Computed values

At the DFT (PBEsol) level, the band of the symmetric C-H stretch of CH3 bonded to C (one mode per cell) at the reacting site after the step Si-H* + Ru(EtCp)(dmpd) → Si-Ru(EtCp)* + Hdmpd (dmpd = 2,4-dimethylpentadienyl) on H–Si(100)(2×1) with one Si–H bond per dimer atom (1.2 nm² per periodic cell) (remark: not checked against measurements; the product may have lower forms) shows an infrared intensity (per cell, field normal to the surface) of 1.3 km/mol.
At the r2SCAN+rVV10 level, the band of the Si-N stretch of NH2 bonded to Si (2 modes per cell) at the reacting site before the step N-H* + SiMe2(NMe2)2 → N-SiMe2(NMe2)* + HNMe2 on (0001) surface of β-Si3N4 bearing 6.0 NH2 and 6.0 NH per square nanometer (1.5 nm² per periodic cell) (remark: not checked against measurements) shows an infrared intensity (per cell, field normal to the surface) of 45 km/mol.
According to rev-vdW-DF2, the band of the antisymmetric C-H stretch of CH2 bonded to C and O (one mode per cell) at the reacting site after the step O-H* + SiMe3(OEt) → O-SiMe2(OEt)* + CH4 on hydroxylated α-cristobalite SiO2(101) (single silanols, 4.9 OH/nm²) (1.6 nm² per periodic cell) (remark: not checked against measurements; the product may have lower forms) has an infrared intensity (per cell, field normal to the surface) of 0.0 km/mol.
At the r2SCAN+rVV10 level, the band of the up-and-down vibration of H bonded to three Ru (2 modes per cell) at the reacting site after the step SiH2Cl* → SiH2* + Cl* (earlier: SiH2Cl2 dissociates at its bond to Cl) on uncovered (0001) face of ruthenium (1.0 nm² per periodic cell) (remark: not checked against measurements; two H had left the Si atom beforehand, which the equation doesn't show; the product may have lower forms) shows an infrared intensity (per cell, field normal to the surface) of 0.6 km/mol.